Crystal & Theory & Remark & Result \\
\hline
Cu(001)/lithium niobate-type LiTaO$_3$(11$\bar{2}$0) & r2SCAN+rVV10 with HSE06 band edges & - & φ$_{Bn}$ 1.21 eV \\
hexagonal LaGa$_2$(0001)/orthorhombic BiF$_3$(100) interface & r2SCAN+rVV10 with HSE06 band edges & this method failed a lab check: a barrier's change between two metals on one substrate & φ$_{Bn}$ 0.93 eV \\
monolayer BiOBr/WSi$_2$(110) interface & r2SCAN+rVV10 with HSE06 band edges & this method failed a lab check: a barrier's change between two contacts, against spectra & φ$_{Bn}$ -0.638 eV \\
Tl(0001)/β-NaFeO2-type LiGaO$_2$(100) & r2SCAN+rVV10 with HSE06 band edges & - & φ$_{Bn}$ 0.61 eV \\
Y2Au on AlAs(110) & r2SCAN with HSE06 band edges & this method failed its lab check & φ$_{Bn}$ 0.49 eV \\
monolayer BiOI/NbSe$_2$ interface & r2SCAN+rVV10 with HSE06 band edges & this method failed a lab check: a barrier's change between two contacts, against spectra & φ$_{Bn}$ 0.781 eV \\
rhombohedral Bi(01$\bar{1}$2)/cubic PbS(100) interface & r2SCAN+rVV10 with HSE06 band edges & this method failed a lab check: a barrier's change between two metals on one substrate & φ$_{Bn}$ -0.05 eV \\
TaSi$_2$ contact to CdZnTe$_2$(110) & r2SCAN with HSE06 band edges & this method failed a lab check: a barrier's change between two contacts on one III–V crystal; this method failed a lab check: a barrier's change between two nitrides or other such compounds on Si or Ge & φ$_{Bn}$ 0.43 eV \\
orthorhombic TiGe$_2$(010)/orthorhombic PbCl$_2$(001) interface & r2SCAN+rVV10 with HSE06 band edges & this method failed a lab check: a barrier's change between two metals on one substrate & φ$_{Bn}$ 0.63 eV \\
hexagonal AlB$_2$(0001)/orthorhombic PbCl$_2$(001) interface & r2SCAN+rVV10 with HSE06 band edges & this method failed a lab check: a barrier's change between two metals on one substrate & φ$_{Bn}$ 2.77 eV \\
AuIn$_2$ contact to ZnO(10$\bar{1}$0) & r2SCAN with HSE06 band edges & this method failed its lab check & φ$_{Bn}$ 0.06 eV \\
Au(001)/orthorhombic perovskite-type LaGaO$_3$(010) & r2SCAN+rVV10 with HSE06 band edges & - & φ$_{Bn}$ 2.65 eV \\
Cr contact to Cd$_2$SeTe(001) & r2SCAN with HSE06 band edges & this method failed a lab check: a barrier's change between two contacts on one III–V crystal; this method failed a lab check: a barrier's change between two nitrides or other such compounds on Si or Ge & φ$_{Bn}$ -0.32 eV; φ$_{Bp}$ 1.41 eV \\
TaN(10$\bar{1}$0) [P$\bar{6}$m2]/cubic Bi$_4$Si$_3$O$_{12}$(110) interface & r2SCAN+rVV10 with HSE06 band edges & this method failed a lab check: a barrier's change between two metals on one substrate & φ$_{Bn}$ 1.54 eV \\
cubic ZrB$_{12}$(100)/rhombohedral GeSb$_2$Te$_4$(0001) interface & r2SCAN+rVV10 with HSE06 band edges & this method failed a lab check: a barrier's change between two metals on one substrate & φ$_{Bn}$ -0.03 eV; φ$_{Bp}$ 0.16 eV \\
P63/mmc CuS(0001) on P-3c1 Mg4Nb2O9(0001) & r2SCAN+rVV10 with HSE06 band edges & this method failed a lab check: a barrier's change between two metals on one substrate & φ$_{Bn}$ 3.68 eV; φ$_{Bp}$ 1.56 eV \\